Computed values

crystal & case & method & remark & EA [eV] \\
\hline
W2MoS3Se3 & sheet, +1% biaxial strain in its plane & DFT-PBE & doubtful & 3.88 \\
Ga2SeS & two-dimensional (2D) nanosheet & hybrid DFT (HSE06) & doubtful & 3.29 \\
Sc2Se2Te & two-dimensional (2D) nanosheet, in-plane ε_xx = ε_yy = -0.75% & HSE03 & doubtful & 4.73 \\
Sb8Se6Te5S & two-dimensional (2D) nanosheet, in-plane ε_xx = ε_yy = +3% & DFT-PBE & doubtful & 4.17 \\
SbGaSe2Te & sheet, +1% biaxial strain in its plane & DFT (LDA) & doubtful & 4.62 \\
CdTeMoO6 & two-dimensional (2D) nanosheet, uniaxial strain of -3% in the sheet plane, transverse to the shortest primitive vector & DFT (r2SCAN) & - & 4.80 \\
WMoS4 & two-dimensional (2D) nanosheet, at the lattice parameters of WMoSe4 & DFT-PBEsol & - & 4.63 \\
Bi2Se2Te & two-dimensional (2D) nanosheet, in-plane ε_xx = ε_yy = +0.8% & DFT (r2SCAN) & - & 4.69 \\
BaSb2Te4 & two-dimensional (2D) nanosheet & DFT (r2SCAN) & - & 4.55 \\
CdPbO2 & two-dimensional (2D) nanosheet, in-plane ε_xx = ε_yy = +1% & MS2 & doubtful & 2.41 \\
SbAlSeTe2 & two-dimensional (2D) nanosheet & DFT-PBEsol & doubtful & 4.00 \\
Ge2NBr & two-dimensional (2D) nanosheet, at the lattice parameters of Ge2NI & HSE06@PBE & - & 3.98 \\
PbSeO3 & two-dimensional (2D) nanosheet & DFT-PBEsol & - & 2.25 \\
GeSb2Se4 & sheet & HSE06@PBE & doubtful & 5.36 \\
GeSe & two-dimensional (2D) nanosheet & DFT-PBE & - & 3.33 \\
GeSSe & two-dimensional (2D) nanosheet, at the lattice parameters of SnSSe & hybrid DFT (HSE06) & doubtful & 6.10 \\